[r2SCAN meta-GGA] Bi2O6Se (space group No. 68), (110) slab, outermost layer O, subsurface Bi: γ_surf = 0.3 J/m^2
[r2SCAN+rVV10] BiAsSe (space group C2/m), (001) surface, ending in Se over Bi: γ_surf = 0.2 J/m^2
[r2SCAN meta-GGA] scandium palladium silicide (ScPdSi) (space group No. 62), (001) slab, outermost layer Sc, subsurface Si: γ_surf = 1.9 J/m^2
[r2SCAN meta-GGA] B19 PtV (space group No. 51), (100) slab, outermost layer PtV, subsurface PtV: γ_surf = 2.3 J/m^2
[r2SCAN meta-GGA] zirconium carbide (Zr5C4) (space group No. 166), (0001) slab, outermost layer Zr, subsurface C: γ_surf = 1.3 J/m^2
[r2SCAN meta-GGA] Mg-Zn compound Mg5Zn2 (space group No. 15), (100) slab, outermost layer Mg, subsurface MgZn: γ_surf = 0.8 J/m^2
[r2SCAN meta-GGA] NiPd3 (space group P4/mmm), (100) surface, ending in half a plane of Pd over NiPd: γ_surf = 1.9 J/m^2
[r2SCAN meta-GGA] ScRhSi (space group Pnma), (101) surface, ending in Sc2Si over Rh: γ_surf = 1.6 J/m^2